{"formula": "OH-terminated amorphous HfO2 (6.7 OH nm⁻²)", "case": "reaction O-H* + Hf(NMe2)4 → O-Hf(NMe2)3* + HNMe2 (Hf(NMe2)4 = tetrakis(dimethylamido)hafnium) at a full inhibitor layer of phenylphosphonic acid (bound by PhPO3H2 + OH* → PC6H5O3* + H* + H2O; 3.3 per nm²), lateral cell area: 1.19 nm²", "xc": "ωB97M-V//r²SCAN+rVV10", "remark": "not checked against measurements; a surface atom is drawn up, over an unknown barrier; one patch of a glass that a learned potential made", "reaction energy (from the separated reactants to the adsorbed products) [eV]": 0.53, "reaction energy (from the separated reactants to the separated products) [eV]": 0.19}
{"formula": "bare (100) face of TiN", "case": "Mo(CO)6 adsorbed on a full inhibitor layer of ethanethiol (bound by EtSH → C2H5S* + ½ H2; 5.0 per nm²), less one molecule per cell,, lateral cell area: 1.78 nm²", "xc": "transition-state theory on r²SCAN+rVV10", "remark": "not checked against measurements; with estimated vibrations", "Arrhenius activation energy of molecular desorption (250 °C) [eV]": 0.73, "log10 of the prefactor of molecular desorption in s⁻¹ (250 °C)": 18.9, "log10 of the rate constant of molecular desorption in s⁻¹ (150 °C)": 10.2, "log10 of the rate constant of molecular desorption in s⁻¹ (250 °C)": 11.9, "log10 of the rate constant of molecular desorption in s⁻¹ (350 °C)": 13.0}
{"formula": "bare W(110) surface", "case": "reaction [C2H3O2]* + WF6 → F* + [C2H3O2]WF5* at a full inhibitor layer of acetic acid (bound by AcOH → C2H3O2* + ½ H2; 7.4 per nm²), less one molecule per cell,, lateral cell area: 1.48 nm²", "xc": "optB88-vdW//r²SCAN+rVV10", "remark": "not checked against measurements", "reaction energy (from the separated reactants to the adsorbed products) [eV]": 0.02}
{"formula": "bare Ru(0001) surface", "case": "reaction NiCp2 → C10H9Ni* + H* (by C-H scission; NiCp2 = bis(cyclopentadienyl)nickel) at a full inhibitor layer of aniline (bound by aniline → C6H6N* + ½ H2; 1.9 per nm²), less one molecule per cell,, surface cell area 1.57 nm², p = 10 Pa", "xc": "transition-state theory on optB88-vdW//r²SCAN+rVV10", "remark": "not checked against measurements; a higher saddle may lie on the way; with estimated vibrations", "Arrhenius activation energy of the reaction from the adsorbed state (250 °C) [eV]": 0.34, "log10 of the rate constant of the reaction from the adsorbed state in s⁻¹ (250 °C)": 9.9, "log10 of the reverse rate constant in s⁻¹ (250 °C)": 6.9, "log10 of the reaction probability per collision (250 °C)": 0.0}